Calculated properties

Within GGA-PBEsol, Ta₅Cu (C2/m) is found to have a density of electronic states g(E) within roughly 0.2 eV on either side of the Fermi level of 0.808 states/eV per atom, a modulus of rigidity (Hill average) of 64.52 GPa, a VRH Young's modulus of 175.0 GPa, a νH of 0.356, an aggregate compressional wave velocity VP of 4.250 km s⁻¹ and a S-wave velocity of the polycrystalline material of 2.010 km s⁻¹.

Zr₂VN₃ (Immm) was studied in PBEsol+SOC, where its density of electronic states g(E) within roughly 0.2 eV on either side of the Fermi level equals 0.508 states/eV per atom, its largest on-site spin moment equals 1.373 μB and its magnitude of the largest atomic orbital magnetic moment equals 0.027 μB.

Sc₂Y (I4/mmm) was studied in optB88-vdW, where its density of electronic states g(E) within roughly 0.2 eV on either side of the Fermi level equals 1.740 states/eV per atom and its avg. Fermi velocity vF equals 2.469 10⁵ m/s.

Within TM, indium monobismuthide (P4/nmm) (remark: doubtful: it relaxed to a cell whose proportions differ from the given one's by over 8%) is found to have a density of electronic states g(E) within roughly 0.2 eV on either side of the Fermi level of 0.292 states/eV per atom and an avg. Fermi velocity vF of 6.708 10⁵ m/s.

ZrTa2Hf3 (P4/mmm) was studied in r²SCAN, where its density of electronic states g(E) within roughly 0.2 eV on either side of the Fermi level equals 1.664 states/eV per atom, its isotropically averaged Drude plasma energy equals 5.703 eV, its intraband plasma energy for polarisation parallel to the basal plane equals 6.484 eV, its free-carrier plasma energy in the c direction equals 3.672 eV, its orientationally averaged ρλ figure of merit equals 6.299 10⁻¹⁶ Ω m² and its ρ0λ within the basal plane equals 4.830 10⁻¹⁶ Ω m².

Within r2SCAN+SOC, Ti₂Sn (I4/mmm) (+1.2% shear strain between [001] and [100]) is found to have a density of electronic states g(E) within roughly 0.2 eV on either side of the Fermi level of 1.072 states/eV per atom, an avg. Fermi velocity vF of 1.873 10⁵ m/s, a ΔE vs. the undeformed cell of 0.787 meV per atom and a shear stress τ of 1.152 GPa.

Mg3PdAl3Ge2 (P-62m) was studied in WC, where its density of electronic states g(E) within roughly 0.2 eV on either side of the Fermi level equals 0.194 states/eV per atom.

niobium(IV) fluoride (I4/mmm) (-2% uniaxial strain along [100]) was studied in HSE, where its density of electronic states g(E) within roughly 0.2 eV on either side of the Fermi level equals 0.228 states/eV per atom.

Within vdW-DF3-opt1, HfZrRu₂Sb₂ (P-4m2) (+2.4% uniaxial strain along [110]) is found to have a density of electronic states g(E) within roughly 0.2 eV on either side of the Fermi level of 1.320 states/eV per atom, a ΔE vs. the undeformed cell of 5.091 meV per atom and a σ (uniaxial, tension positive) of 3.377 GPa.

Within optB88-vdW, Pd₅Sn (R32) is found to have a density of electronic states g(E) within roughly 0.2 eV on either side of the Fermi level of 0.644 states/eV per atom.

omega-phase titanium (-0.75% uniaxial strain along [0001]) was studied in optB88-vdW, where its density of electronic states g(E) within roughly 0.2 eV on either side of the Fermi level equals 1.061 states/eV per atom, its avg. Fermi velocity vF equals 2.178 10⁵ m/s, its ΔE vs. the undeformed cell equals 0.691 meV per atom and its σ (uniaxial, tension positive) equals -1.697 GPa.

Within LAK, Pb₂CGe (P6₃mc) is found to have a density of electronic states g(E) within roughly 0.2 eV on either side of the Fermi level of 0.303 states/eV per atom.